Simulation summary

HSE06 with independent particles predicts that Zr3GeO8 (I-42m, tetragonal) (wavelength: 589) has an absorption coefficient α at λ = 589 nm from the HSE06 band structure of 0 per μm, an ε∞ (HSE06-IPA) of 4.19 and an Abbe number νd calculated with HSE06 bands of 44.2.